H⁻/GeH2(py) DEA channel (gas phase, GeH(py) as the neutral fragment), py: pyridine by CCSD(T)//ωB97X-D3(BJ) (remark: not checked against measurements) → thermochemical threshold Eth(0 K) 2.20 eV
a-InGaO (In:Ga = 1:5), O atom (bonded to 3 Ga at 1.86 to 1.90 Å), no defects, quench #2 by r2SCAN with semicore states (remark: such values missed their lab check; a learned potential made the glass) → ¹⁷O quadrupolar coupling constant C_Q 4.76 MHz
monoclinic NaNbO3 (sodium niobate) (No. 9) by r2SCAN+rVV10 with PBEsol's Born charges and ε∞ (remark: this method missed its lab check; functionals give different space groups; the cell is polar, so this may be a frozen ferroelectric's response) → static relative permittivity (at 0 K) 41.9
hexagonal Hf3Al3C5 (No. 194), r2SCAN-optimized geometry by PBEsol + Boltzmann transport with a constant mean free path (remark: not checked against measurements) → relative resistivity change in a transverse magnetic field (orbital effect, averaged over three axes, B times mean free path of 100 T nm) 0.76 %, relative resistivity change in a transverse magnetic field (orbital effect, averaged over three axes, B times mean free path of 1000 T nm) 46 %, longitudinal Lorentz-force magnetoresistance Δρ/ρ0 (three-axis mean, B × mean free path = 100 T nm) 0.020 %, longitudinal Lorentz-force magnetoresistance Δρ/ρ0 (three-axis mean, B × mean free path = 1000 T nm) 0.64 %
TiSi2 (Fddd), F migration by the interstitial mechanism, with a the shortest axis and c the longest by RPBE on rescaled r2SCAN geometries (remark: not checked against measurements; by separate channels that join only at a higher energy) → Em in the (010) plane (w/o ZPE) 0.27 eV, diffusion barrier in the (010) plane with r2SCAN zero-point correction 0.27 eV
non-crystalline In–Ga–Zn oxide with [In]:[Ga]:[Zn] = 5:1:3, Zn atom (bonded to 4 O at 1.95 to 2.03 Å), no defects, quench #1 by LAK on r2SCAN geometries (remark: such values missed their lab check; a learned potential made the glass; the sign means little, as η is near 1) → ⁶⁷Zn C_Q 14.4 MHz
gas-phase reaction Al(dmamp)3 → Al(dmamp)2 + dmamp, dmamp: 1-dimethylamino-2-methyl-2-propoxo by a collision-limit estimate on r2SCAN-D4//PBE0-D3(BJ) (remark: not checked against measurements) → log₁₀ of the upper-bound high-pressure-limit rate coefficient in s⁻¹ at 200 °C -28.4, log₁₀ of the upper-bound high-pressure-limit rate coefficient in s⁻¹ at 300 °C -19.6, log₁₀ of the upper-bound high-pressure-limit rate coefficient in s⁻¹ at 400 °C -13.4
gaseous FeF(CO)2, name: dicarbonylfluoroiron by ωB97X-D3(BJ) (remark: a ground state's spin is unsure) → ZPVE 0.442 eV, lowest harmonic vibrational frequency 40 cm⁻¹, highest ν_harm 2208 cm⁻¹
3C-SiC (F-43m), Ca on C's site, charge +3, 1 unpaired electron, Ca relaxed off the site by DFT (r2SCAN) → minimum principal value of the onsite force-constant tensor Φii of the calcium atom 4.9 eV/Å², Ca self-force constant in the principal direction of intermediate stiffness 14.1 eV/Å², on-site IFC of Ca (stiffest axis) 21.5 eV/Å²
clean W(110) surface, reaction [C2H3O2]* + Ru(tmm)(CO)3 → [C2H3O2]Ru(tmm)(CO)2* + CO (Ru(tmm)(CO)3 = tricarbonyl(trimethylenemethane)ruthenium) at a full inhibitor layer of acetic acid (bound by AcOH → C2H3O2* + ½ H2; 7.4 per nm²), 1.48 nm² surface unit cell, gas-phase pressure of 10 Pa by transition-state theory on optB88-vdW//r2SCAN+rVV10 (remark: not checked against measurements; an unconfirmed saddle; with estimated vibrations) → lg(r_net / s⁻¹) per site, competing pathways excluded, T = 150 °C -15.6, lg(r_net / s⁻¹) per site, competing pathways excluded, T = 250 °C -13.2, lg(r_net / s⁻¹) per site, competing pathways excluded, T = 350 °C -11.6
Al-doped HfO2/SiO2 on Si(001), O atom (bonded to 2 Si at 1.60 to 1.66 Å with an angle of 165°; 1.3 Å into the amorphous SiO2 from the Si/SiO2 interface at the channel's lower face) in a stack by HSE06 ΔSCF (remark: atoms' shifts narrowly missed their lab check; one small model of the interface) → ΔBE(O 1s) vs. the interior mean of the a-SiO2 on the channel's top surface 0.17 eV
the aqueous oxidation of the Si-C bond of SiF3-CH3 (a cluster model of a low-k organosilicate) by H2O2 with F⁻, 3 further explicit waters, etchant at 1 mol/L, its parts already together, multistep oxidation by ωB97M-V/SMD//B3LYP-D4 (remark: this method missed its lab check; probably too high, as this functional overestimates saddles with a long O-O bond) → Gibbs energy of the second transition state relative to the separated reactants (Si-O forms, C-O forms, Si-C breaks, O-O breaks and H transfer, 25 °C) 129.9 kJ/mol
the gas-phase dissociation AcOMe → CH3C(O)OCH2 + H, parent molecule: methyl acetate by CCSD(T)//ωB97X-D3(BJ) (remark: not checked against measurements; a structure keeps a stray imaginary mode) → ΔE_diss(0 K) 4.21 eV
rhombohedral ZnInGaO4 (indium gallium zinc oxide) (No. 160), Nb(Ga) defect, modeled as ordered, charge state q = +2 by DFT (r2SCAN) → distance of the niobium atom from its nominal lattice position 0.00 Å
HNMe2 adsorbed on amorphous Si2N2O with 1.7 NH2, 3.4 OH and 3.4 NH per nm², coverage 0.85 per nm², intact by r2SCAN+rVV10 (remark: one small patch, and a learned potential made the glass; the surface is metastable, as it has a lower form) → shortest H···N hydrogen-bond distance (surface O-H donor) 1.52 Å, largest change in d(C–N) from the free to the adsorbed molecule 0.010 Å
Si–O bond scission in aqueous Si(OH)3-OSiH3, a molecular model of SiO2, by H2O with the aid of H3PO4, 1 M etchant, 3 more waters treated explicitly, associative channel by ωB97M-V/SMD//B3LYP-D4 (remark: this method missed its lab check; in ωB97M-V/SMD it lies below a neighboring minimum, so is no barrier from that side) → relative Gibbs energy of the third transition state (hydrogen transfer, 25 °C, separated reactants = 0) 77.0 kJ/mol, relative Gibbs energy of TS4 (Si-O bond breaking, 25 °C, separated reactants set to zero) 82.8 kJ/mol
gas-phase fragmentation of the IrO2Br2⁻ anion to Br⁻ and neutral IrO2Br by ωB97M-V//ωB97X-D3(BJ) (remark: not checked against measurements; unsure, as CCSD(T) disagrees) → 0 K dissociation energy 1.80 eV
gaseous SrH⁻, singlet, anion of: strontium monohydride by ωB97X-D3(BJ) → d(Sr–H) 2.276 Å
non-crystalline In–Ga–Zn oxide with [In]:[Ga]:[Zn] = 1:1:4, Zn atom (bonded to 5 O; 3.36 Å from the defect) at interstitial H (charge -1; as H on metal; nearest metals Ga at 1.5 Å, Ga at 2.3 Å, Zn at 2.5 Å, Zn at 3.0 Å and Ga at 3.1 Å) by LAK on r2SCAN geometries (remark: such values missed their lab check; a learned potential made the glass; usually not the lowest form at this charge) → ⁶⁷Zn C_Q -19.1 MHz
amorphous SiO2 bearing 4.1 OH groups per square nanometer, F atom (bonded to Si of the surface; accepting an H bond from O) of reacted XeF2 (split into FXe (on O) and F (on Si)), at a coverage of 0.69/nm² by HSE06 ΔSCF on r2SCAN+rVV10 geometries (remark: its lab check passed, but had no case like this; one small patch, and a learned potential made the glass; the surface is metastable, as it has a lower form; other products may be lower) → binding energy Eb of the fluorine 1s level with respect to the vacuum level of the surface without adsorbates (calibrated to one measured line) 693.01 eV
Rh (Fm-3m), free-standing 0.83 nm diameter [100] nanowire, 15 atoms per repeat by RPBE on rescaled r2SCAN geometries (remark: functionals differ widely on its moments) → Fermi-level DOS per atom 2.02 states/(eV atom)
amorphous Si3N4 with 4.3 NH2 and 4.3 NH per 100 Å² of surface, reaction Mo(CO)6 → Mo(CO)5* + CO at a full inhibitor layer of acetic acid (bound by AcOH + NH2* → C2H3O2* + NH3; 4.3 per nm²), 1.16 nm² surface unit cell, gas-phase pressure of 10 Pa by transition-state theory on ωB97M-V//r2SCAN+rVV10 (remark: not checked against measurements; its edge-sharing tetrahedra may be unusually reactive; one patch of a glass that a learned potential made; the slab has a lower form; with estimated vibrations) → lg(r_net / s⁻¹) per site, competing pathways excluded, T = 150 °C -14.5, lg(r_net / s⁻¹) per site, competing pathways excluded, T = 250 °C -11.8, lg(r_net / s⁻¹) per site, competing pathways excluded, T = 350 °C -9.9
O at a subsurface interstitial site of Al-terminated Al3Ta(110), least tightly bound of 3 adsorbed O per cell (4.3 per nm²), incorporated at its most favorable site up to 2.15 Å into the slab, with the others kept on the surface by r2SCAN+rVV10 on rescaled rev-vdW-DF2 geometries (remark: the same calculation in rev-vdW-DF2 missed its lab check on pure metals) → energy difference ΔE with respect to O at the surface adsorption site 2.16 eV
F-Si(110) surface with each top Si atom singly terminated, etch step (*Si)(*SiF)2SiF + H2O(g) + H2O(g) → (*Si)(*SiF)2Si(OH) + HF(g) + H2O(g) (H2O replacing F, with a second H2O as the proton's relay), simulation box with 1.25 nm² in-plane area by transition-state theory on HSE06-D3(BJ)//r2SCAN+rVV10 with a CCSD(T) cluster correction (remark: r2SCAN+rVV10 missed its lab check on barriers; a higher saddle may lie on the way; the products lie above the transition state) → log10 of the forward rate constant (s⁻¹) at 25 °C, starting from the adsorbed reactant -3.8, log10 of the forward rate constant (s⁻¹) at 250 °C, starting from the adsorbed reactant 2.9, log10 of the forward rate constant (s⁻¹) at 600 °C, starting from the adsorbed reactant 6.4